- TiCu2 (space group Cmcm), element: H: DFT-r2SCAN calculated Eg (H-filled) 0.00 eV
- Ti₂FeCu₂ (space group I4/mmm, #139), element: H: DFT-r2SCAN calculated Eg (H-filled) 0.00 eV